DFT results

organosilicate glass (SiCOH) with one methyl group to three Si (modelled as Si30C10O55H30), reaction Si-O + CH3OH → Si-OCH3 + H-O of one molecule with one Si-O bond, at one 1.62 Å bond picked for a low transition state, with the attacked Si bonded to 4 O, and the leaving O to 2 Si at an angle of 122° to the bond
functional: PBE0-D3(BJ) on r²SCAN+rVV10 geometries
remark: barely checked against measurements; the glass is a bond-switching model; probably about 0.2 eV too low, to judge by coupled cluster on molecules; a higher saddle may lie on the way
barrier height ΔE‡ relative to the infinitely separated molecule and glass: 0.49 eV
ΔE‡ relative to the molecule's lowest minimum beside the bond: 1.07 eV